{"formula": "Ru4NiSi5", "sg": "C2/m", "xc": "N12", "density of states within about 0.2 eV of the Fermi level [states/eV per atom]": 0.561}
{"formula": "MgGeO3", "sg": "P21/m", "case": "at 2 GPa", "xc": "OFR2", "hole mass (harmonic mean over directions) [m_e]": 3.597}